First-principles data

We ran optB86b-vdW on r2SCAN geometries on Sn diffusing by the vacancy mechanism in Ir-Al compound IrAl (Pm3̄m, cubic) (starting from Sn on Ir's site and a vacancy of Ir, whose lowest pair has Sn moved to Al's site) (remark: the same calculation in r2SCAN missed its lab check; may not be converged with the cell's size) and found that its activation energy of diffusion at a fixed vacancy concentration is 3.62 eV. We ran r²SCAN on Re diffusing by the vacancy mechanism in TiAl₃ (titanium trialuminide) (I4/mmm, tetragonal) (starting from Re on Al's site and a vacancy of Al, whose lowest pair has Re moved to Ti's site) (remark: this method missed its lab check) and found that its activation energy of diffusion at a fixed vacancy concentration is 0.94 eV.